When the reaction Ru(dmpd)* + O* → Ru* + CH3C(CH2)CHC(CH3)CH2O* on Ru(0001) (dmpd: 2,4-dimethylpentadienyl) is calculated with rev-vdW-DF2 (remark: this method missed its lab check; the saddle is only one stage's, and another may be higher; DFT didn't follow the whole path; the saddle is mainly another motion than the bond's breaking), the activation energy relative to the separately adsorbed reactants is 2.39 eV.